## reaction (Cp)* → cyclo[CCHCHCHCH]* + H* on Al/Cu-terminated η2-CuAl(001) (axes b < c < a)
RPBE//rev-vdW-DF2 results
intrinsic activation energy of the surface step, from the adsorbed reactant: 1.37 eV

## reaction Ni(iPr-amd)2* → Ni(iPr-amd)* + iPr-amd* on Ni/Si-terminated NiSi(010) (axes b < a < c), iPr-amd: N,N'-diisopropylacetamidinate
optB88-vdW//rev-vdW-DF2 results
remark: the same calculation in rev-vdW-DF2 missed its lab check; the surface itself rearranges
intrinsic activation energy of the surface step, from the adsorbed reactant: 0.29 eV

## bond scission in AlH(CH3)2* to give AlH(CH3)* and CH3* on Al-terminated RuAl(100) with a pre-existing F adlayer of 13.0 atoms per nm², slab cell with a surface area of 1.07 nm²
optB88-vdW//rev-vdW-DF2 results
remark: the same calculation in rev-vdW-DF2 missed its lab check on clean surfaces' barriers; the surface itself rearranges; the barrier may be too high, as the path starts above the reactants' lowest state; the saddle has no imaginary mode on a rigid slab; the layer rearranges into a higher form than its reference, and a lower one may exist; the saddle is mainly another motion than the bond's breaking
intrinsic activation energy of the surface step, from the adsorbed reactant: 1.23 eV

## the reaction Hf(NH3)F4* → Hf(NH2)(HF)F3* on Hf/N-terminated HfN(100)
r²SCAN+rVV10//rev-vdW-DF2 results
remark: the same calculation in rev-vdW-DF2 missed its lab check
intrinsic activation energy of the surface step, from the adsorbed reactant: 1.60 eV

## O loss from MoO2Br2* to give MoOBr2* and O* on the Si-terminated (112) facet of tetragonal-phase MoSi2 already carrying 7.3 H adatoms per nm², slab cell with a surface area of 1.24 nm²
RPBE//rev-vdW-DF2 results
remark: the surface itself rearranges; the layer rearranges into a higher form than its reference, and a lower one may exist
intrinsic activation energy of the surface step, from the adsorbed reactant: 0.62 eV
apparent activation energy relative to the gas-phase reactant: -0.25 eV
ΔΔE_TS (covered − clean, each vs. gas phase): 0.79 eV

## *NH2NH → *NHNH + *H over Rh(100)
optB88-vdW//rev-vdW-DF2 results
remark: the same calculation in rev-vdW-DF2 missed its lab check
intrinsic activation energy of the surface step, from the adsorbed reactant: 0.68 eV

## elementary step RuCl4* → RuCl3* + Cl* on Al-covered Ru(0001) with 13.8 preadsorbed Al atoms per nm², slab cell with a surface area of 1.02 nm²
optB88-vdW//rev-vdW-DF2 results
remark: the same calculation in rev-vdW-DF2 missed its lab check on clean surfaces' barriers; further bonds break past the saddle
intrinsic activation energy of the surface step, from the adsorbed reactant: 0.39 eV
apparent activation energy relative to the gas-phase reactant: -5.52 eV
ΔΔE_TS (covered − clean, each vs. gas phase): 0.25 eV

## O loss from WOCl4* to give WCl4* and O* on the Si-terminated (112) facet of tetragonal-phase WSi2 already carrying 7.2 H adatoms per nm², slab cell with a surface area of 1.24 nm²
r²SCAN+rVV10//rev-vdW-DF2 results
remark: the same calculation in rev-vdW-DF2 missed its lab check on clean surfaces' barriers; the layer rearranges into a higher form than its reference, and a lower one may exist; DFT didn't follow the whole path
intrinsic activation energy of the surface step, from the adsorbed reactant: 1.29 eV

## CH3OH* → CH3O* + H* on Si-terminated HfSi(210) (b < c < a)
optB88-vdW//rev-vdW-DF2 results
remark: the same calculation in rev-vdW-DF2 missed its lab check
intrinsic activation energy of the surface step, from the adsorbed reactant: 0.55 eV
apparent activation energy relative to the gas-phase reactant: -0.65 eV

## reaction Rh(CH2CHCH2)(CO)2* → Rh(CH2CHCH2)(CO)* + CO* on Si-terminated MnP-type RhSi(011) (axes b < a < c) precovered with 7.6 Cl per nm², slab cell with a surface area of 1.58 nm²
r²SCAN+rVV10//rev-vdW-DF2 results
remark: the same calculation in rev-vdW-DF2 missed its lab check on clean surfaces' barriers; the layer rearranges into a higher form than its reference, and a lower one may exist
intrinsic activation energy of the surface step, from the adsorbed reactant: 0.18 eV
apparent activation energy relative to the gas-phase reactant: -1.30 eV

## bond cleavage in SiHN(CH3)2* yielding N(CH3)2* and SiH* on the Sc/Si-terminated (010) facet of ScSi (axes chosen so that c < a < b)
rev-vdW-DF2 results
remark: this method missed its lab check
intrinsic activation energy of the surface step, from the adsorbed reactant: 0.34 eV

## N2H4* → NH2NH* + H* on Mo(110) precovered with 2.9 (CH3)3CN/nm², slab cell with a surface area of 1.75 nm²
rev-vdW-DF2 results
remark: this method missed its lab check on clean surfaces' barriers
intrinsic activation energy of the surface step, from the adsorbed reactant: 0.51 eV
reverse reaction barrier with respect to separately adsorbed products: 2.03 eV

## *CH3N → *CH3 + *N over Pt(111)
r²SCAN+rVV10//rev-vdW-DF2 results
remark: the same calculation in rev-vdW-DF2 missed its lab check
intrinsic activation energy of the surface step, from the adsorbed reactant: 1.80 eV

## reaction CoCp(CO)2* → CoCp(CO)* + CO* on Si-terminated CoSi2(111) precovered with 2.7 N(CH3)2 per nm², slab cell with a surface area of 1.49 nm²
rev-vdW-DF2 results
remark: this method missed its lab check on clean surfaces' barriers
intrinsic activation energy of the surface step, from the adsorbed reactant: 0.47 eV
apparent activation energy relative to the gas-phase reactant: -0.73 eV
ΔΔE_TS (covered − clean, each vs. gas phase): -0.26 eV

## scission of Zr(CH3)Br3* into ZrBr3* and CH3* on Al-terminated ZrAl3 (110) in the D0₂₃ (ZrAl3-type) structure
optB88-vdW//rev-vdW-DF2 results
remark: the same calculation in rev-vdW-DF2 missed its lab check; the saddle has no imaginary mode on a rigid slab
intrinsic activation energy of the surface step, from the adsorbed reactant: 0.64 eV

## splitting of CCH2CCHCHCC* into co-products CCHCHCC* and CH2C* on the (100) face of iridium
rev-vdW-DF2 results
remark: this method missed its lab check; the barrier may be too low, as DFT didn't follow the whole path
intrinsic activation energy of the surface step, from the adsorbed reactant: 1.17 eV

## elementary step *Si3H8 → *SiH3SiHSiH3 + *H on Si-terminated C54-TiSi2(111) in the presence of 10.3 preadsorbed CH3 per nm², slab cell with a surface area of 1.36 nm²
r²SCAN+rVV10//rev-vdW-DF2 results
remark: the same calculation in rev-vdW-DF2 missed its lab check on clean surfaces' barriers; the surface itself rearranges; it may split as it lands; the layer has a lower arrangement that the search missed; the layer rearranges into a lower form than its reference; may include a further rebuilding of the surface; the barrier may be too low, as DFT didn't follow the whole path
intrinsic activation energy of the surface step, from the adsorbed reactant: 1.68 eV

## reaction Al(Me-amd)(CH3)* → Al(CH3)* + Me-amd* on Al/Cu-terminated θ-CuAl2(101), Me-amd: N,N'-dimethylacetamidinate
optB88-vdW//rev-vdW-DF2 results
remark: the same calculation in rev-vdW-DF2 missed its lab check
intrinsic activation energy of the surface step, from the adsorbed reactant: 0.53 eV

## the reaction SiFN(CH3)2* → SiN(CH3)2* + F* on Si/Ti-terminated Ti5Si3(0001)
rev-vdW-DF2 results
remark: this method missed its lab check; the program warned about an electronic state; the barrier may be too low, as DFT didn't follow the whole path
intrinsic activation energy of the surface step, from the adsorbed reactant: 0.30 eV

## reaction Mo((CH3)3CN)2* → Mo(CH3C(CH2)(CH3)N)((CH3)3CN)* + H* on Si-terminated Mo5Si3(110)
rev-vdW-DF2 results
remark: this method missed its lab check
intrinsic activation energy of the surface step, from the adsorbed reactant: 1.50 eV

## the reaction AlFI2* → AlFI* + I* on Al-terminated Ni2Al3(10-11)
rev-vdW-DF2 results
remark: this method missed its lab check
intrinsic activation energy of the surface step, from the adsorbed reactant: 0.34 eV
apparent activation energy relative to the gas-phase reactant: -2.45 eV

## SiH3CH3(ads) → SiH2CH3(ads) + H(ads) on Me-amd-precovered (3.2 nm⁻²) Co/Si-terminated CoSi(100), 1.56 nm² cell, Me-amd: N,N'-dimethylacetamidinate
r²SCAN+rVV10//rev-vdW-DF2 results
remark: the same calculation in rev-vdW-DF2 missed its lab check on clean surfaces' barriers; it may split as it lands; the layer has a lower arrangement that the search missed; the slab's lower magnetic state isn't used
intrinsic activation energy of the surface step, from the adsorbed reactant: 0.70 eV

## Si2H6(ads) → SiH3SiH2(ads) + H(ads) on Si-terminated NiSi2(111), PF3-precovered at 1.7 nm⁻², slab cell with a surface area of 1.15 nm²
r²SCAN+rVV10//rev-vdW-DF2 results
remark: the same calculation in rev-vdW-DF2 missed its lab check on clean surfaces' barriers
intrinsic activation energy of the surface step, from the adsorbed reactant: 0.56 eV
apparent activation energy relative to the gas-phase reactant: 0.17 eV
ΔΔE_TS (covered − clean, each vs. gas phase): -0.05 eV

## reaction WH2Cp2* → WHCp2* + H* on W(110)
r²SCAN+rVV10//rev-vdW-DF2 results
remark: the same calculation in rev-vdW-DF2 missed its lab check; an adsorbate's ring lies on the surface, and has nearly left its metal; it probably has a faster way to split
intrinsic activation energy of the surface step, from the adsorbed reactant: 0.20 eV